DFT results

[ωB97X-D3(BJ)] gas-phase protolysis MoH(NH2)Cp2 + NH3 → Mo(NH2)2Cp2 + H2: length of the newly formed Mo–N bond in the first product = 2.07 Å, first-product Mayer bond order for the newly created Mo–N bond = 1.00, Hirshfeld charge q(Mo) in the first product = 0.58 e, internuclear distance R(H–H) of the bond created in the second product = 0.76 Å, Mayer bond order between the two newly bonded H atoms of the second product = 1.00